Calculated properties

formula; space group; case; method; remark; surface energy [J/m2]
aluminum phosphide (AlP); P4₂/mnm; (001) surface plane, 3.9 Å film; PBEsol; -; 0.8
MgHf3N; Cmcm; (110) surface, 6.3 Å film; HSE06; doubtful: it includes the strain energy of another functional's geometry; 2.2
MgBe2P2; P-3m1; (11-20) surface, 7.3 Å film; BLYP; doubtful: it includes the strain energy of another functional's geometry; 0.6
CaScNi₂Al₄; Amm2; (010) surface plane, 8.0 Å film; PBEsol; -; 1.6